## a C dangling bond (backed by three C, a C on a Si site of the top layer) with As in place of the C near the interface of SiO2 on the polar faces of 4H-SiC (model 4), 1.1 Å into the 4H-SiC from interface 1, the Si face, (0001), of 4H-SiC against SiO2
HSE06 results
remark: one site in one model; one charge is only metastable; this method missed its lab check
+2/+1 CTL referenced to the 4H-SiC VBM: -0.56 eV
0/-2 CTL referenced to the 4H-SiC VBM: 4.01 eV

## vacancy on the Si site near the Al2O3-on-4H-SiC(0001) interface, Al2O3 on carbon-face (000-1) 4H-SiC, site in the SiC 1.4 Å away from interface 2, with 4 nearest-neighbour C
TASK results
remark: one site in one model; the defect moves or rebonds away from this site; includes a wider rearrangement of the stack; not converged with the cell's size; the same calculation in HSE06 missed its lab check
+2/0 CTL referenced to the 4H-SiC VBM: 2.40 eV